First-principles data

When InSnSb2 (space group Cmmm) is calculated with AM05, the DOS near E_F (about ±0.2 eV) is 0.593 states/eV per atom and the average v_F is 8.347 10⁵ m/s.
We ran DFT (PBEsol) on Cu2Au2Ag (space group C2/c) and found that its DOS near E_F (about ±0.2 eV) is 0.272 states/eV per atom.
When Sc3Ru2Si (space group P4/mmm) (using the Sc3Ru2Ga cell parameters) is calculated with r²SCAN+D3(BJ), the DOS near E_F (about ±0.2 eV) is 0.379 states/eV per atom.
We ran MS-B86bl on SrNi2Al3 (space group P6/mmm) and found that its DOS near E_F (about ±0.2 eV) is 0.800 states/eV per atom.